{"formula": "YPd2Al3", "sg": "P6/mmm, #191", "case": "on the lattice of YCu2Al3", "xc": "GGA-PBEsol", "density of states within about 0.2 eV of the Fermi level [states/eV per atom]": 0.415, "Drude plasma energy (mean over directions) [eV]": 5.524, "Drude plasma energy (in the basal plane) [eV]": 5.373, "Drude plasma energy (along c) [eV]": 5.813, "resistivity times mean free path, ρλ (mean over directions) [10⁻¹⁶ Ω m²]": 11.54, "resistivity times mean free path, ρλ (in the basal plane) [10⁻¹⁶ Ω m²]": 11.55}